Ti5In4 (I4/mmm), +4.5% shear strain between [100] and [001]; PBEsol; mean density of states in a window of roughly ±0.2 eV centred on EF 0.852 states/eV per atom; strain energy per atom 8.546 meV/atom; shear stress σs 3.227 GPa
TaWZrS6 (Cm); r2SCAN+D3(BJ); mean density of states in a window of roughly ±0.2 eV centred on EF 0.346 states/eV per atom
Hf3RuRh2 (P4/mmm); PBEsol; mean density of states in a window of roughly ±0.2 eV centred on EF 0.747 states/eV per atom
trigonal BaSi2 (P-3m1); PBEsol; mean density of states in a window of roughly ±0.2 eV centred on EF 0.364 states/eV per atom; average band velocity magnitude at EF 5.924 10⁵ m/s
Ga2STe2 (R-3m, #166), in the Sb2STe2 lattice; r2SCAN; mean density of states in a window of roughly ±0.2 eV centred on EF 0.423 states/eV per atom
Co6PtNi (C2/m, #12), +2.4% [100] uniaxial strain, lateral dimensions fixed; r2SCAN; mean density of states in a window of roughly ±0.2 eV centred on EF 0.797 states/eV per atom; degree of spin polarisation around EF -67.00 %; highest spin magnetic moment among all atomic sites 2.034 μB
ZrCo4Al5 (P4/mmm, #123); r2SCAN; mean density of states in a window of roughly ±0.2 eV centred on EF 0.379 states/eV per atom
RuPtAgAl (F-43m, #216); r2SCAN (remark: doubtful: the average over energy may be far from the value at the Fermi level itself, and can even change the other way); mean density of states in a window of roughly ±0.2 eV centred on EF 0.845 states/eV per atom
alpha-ruthenium triiodide (R-3, #148); HSE06; mean density of states in a window of roughly ±0.2 eV centred on EF 1.002 states/eV per atom
Sc2Cu2Al2InSn (Cmmm, #65), (100) in-plane biaxial strain of +0.75%; mBEEF; mean density of states in a window of roughly ±0.2 eV centred on EF 0.434 states/eV per atom
Ta2ReS4Se2 (P3m1); HSE06+D3(BJ); mean density of states in a window of roughly ±0.2 eV centred on EF 0.406 states/eV per atom; degree of spin polarisation around EF -9.33 %; highest spin magnetic moment among all atomic sites 0.601 μB
Ti3Fe2Pd (P4/mmm); TPSS; mean density of states in a window of roughly ±0.2 eV centred on EF 0.665 states/eV per atom
Au2InGa2 (P6_3/mmc, #194), under uniaxial strain of +2% in the [0001] direction; optB86b-vdW; mean density of states in a window of roughly ±0.2 eV centred on EF 0.343 states/eV per atom; strain energy per atom 2.640 meV/atom; uniaxial stress (+ tensile, − compressive) 2.127 GPa
Co2Ni3 (I4/mmm, #139); r2SCAN+SOC; mean density of states in a window of roughly ±0.2 eV centred on EF 0.772 states/eV per atom; highest spin magnetic moment among all atomic sites 1.913 μB; largest absolute orbital contribution to an atom's magnetic moment 0.077 μB
Rh3NiAl6 (Amm2, #38), P = 12 GPa; r2SCAN+rVV10; mean density of states in a window of roughly ±0.2 eV centred on EF 0.410 states/eV per atom
BaNbS3 (Pm-3m, #221), (001) in-plane biaxial strain of +1%; MS-PBEl; mean density of states in a window of roughly ±0.2 eV centred on EF 0.289 states/eV per atom; strain energy per atom 1.889 meV/atom; mean in-plane stress (negative in compression) 1.484 GPa
Ba2NbO4 (I4/mmm, #139); LAK; mean density of states in a window of roughly ±0.2 eV centred on EF 0.421 states/eV per atom
ScAg5As (P4/mmm); PBEsol; mean density of states in a window of roughly ±0.2 eV centred on EF 0.535 states/eV per atom; G_VRH 22.94 GPa; aggregate Young's modulus Y (VRH) 63.70 GPa; elastic tensor component C11 119.2 GPa; elastic tensor component C12 75.45 GPa; elastic tensor component C13 88.45 GPa
RuNi3Co3Al (R3m, #160); PBEsol; mean density of states in a window of roughly ±0.2 eV centred on EF 1.468 states/eV per atom; degree of spin polarisation around EF -37.43 %; highest spin magnetic moment among all atomic sites 1.508 μB
Nb3Ir2PdZnIn2 (Amm2, #38); PBEsol; mean density of states in a window of roughly ±0.2 eV centred on EF 0.469 states/eV per atom
TaMoIrRh (Pmmm), on the lattice of WMoIrRh; r2SCAN; mean density of states in a window of roughly ±0.2 eV centred on EF 0.732 states/eV per atom; G_VRH 144.2 GPa; aggregate Young's modulus Y (VRH) 378.2 GPa; polycrystalline Poisson's ratio ν (Hill average) 0.311; longitudinal sound velocity vl (polycrystalline) 5.704 km/s; polycrystalline transverse sound velocity 2.987 km/s
LiAu4Sn (F-43m); MS0; mean density of states in a window of roughly ±0.2 eV centred on EF 0.576 states/eV per atom
TiZrTaSe6 (P3m1, #156); optB88-vdW; mean density of states in a window of roughly ±0.2 eV centred on EF 0.395 states/eV per atom
Au5Ag4Sb (P3m1), at 16 GPa; r2SCAN; mean density of states in a window of roughly ±0.2 eV centred on EF 0.238 states/eV per atom
Mo2VSi2 (P4/mbm), -2.4% biaxial strain in the (001) plane; r2SCAN; mean density of states in a window of roughly ±0.2 eV centred on EF 0.728 states/eV per atom; strain energy per atom 16.30 meV/atom; mean in-plane stress (negative in compression) -7.924 GPa
CrAg3S4 (P-43m, #215); PBEsol; mean density of states in a window of roughly ±0.2 eV centred on EF 0.467 states/eV per atom; degree of spin polarisation around EF 74.70 %; highest spin magnetic moment among all atomic sites 1.296 μB
Y5NiSe4 (I4/m, #87); HSE06; mean density of states in a window of roughly ±0.2 eV centred on EF 0.538 states/eV per atom
TaNi4Al5 (P4/mmm, #123), (001) in-plane biaxial strain of +1.5%; LAK; mean density of states in a window of roughly ±0.2 eV centred on EF 0.408 states/eV per atom
VPt2S6 (P-3m1, #164), P = 4 GPa; LDA; mean density of states in a window of roughly ±0.2 eV centred on EF 0.299 states/eV per atom; degree of spin polarisation around EF 65.87 %; highest spin magnetic moment among all atomic sites 1.219 μB
Cr3Si-type Mo3Pt, (001) in-plane biaxial strain of -1%; r2SCAN; mean density of states in a window of roughly ±0.2 eV centred on EF 0.997 states/eV per atom; strain energy per atom 5.584 meV/atom; mean in-plane stress (negative in compression) -5.881 GPa
NbW2CrN2 (P4mm, #99); OFR2; mean density of states in a window of roughly ±0.2 eV centred on EF 0.335 states/eV per atom
ZrIr2Au (P4/mmm, #123), under uniaxial strain of -1% in the [001] direction; HSE06; mean density of states in a window of roughly ±0.2 eV centred on EF 0.530 states/eV per atom; average band velocity magnitude at EF 5.264 10⁵ m/s